DFT results

vdW-DF2 predicts that substitutional Tl on the Hg site in HgMgSe3Zn (#156) (site fraction 1/4) (remark: doubtful: it includes the strain energy of another functional's geometry) has a ΔE_sub of 0.17 eV.
HSE predicts that Co4Sb2Sc(100) surface (#136) (7.3 Å slab) has a density of states within about 0.2 eV of the Fermi energy of 0.190 states/eV per atom, a spin polarization near the Fermi level of 2.72 % and a largest atomic spin magnetic moment of 2.110 μ_B.